crystal & symmetry & case & functional & result \\
\hline
Al4TaTi2 & I4/mmm & - & PBEsol & V/N 16.0 Å³ per atom \\
GaLaSe2 & P21 & under 2 GPa & PBEsol & computed minimum direct band gap 0.630 eV \\
Ba2S3Sn & C2/c & - & r2SCAN & V/N 30.8 Å³ per atom \\
CdHgSe3Zn & Cc & - & BEEF-vdW & V/N 28.6 Å³ per atom \\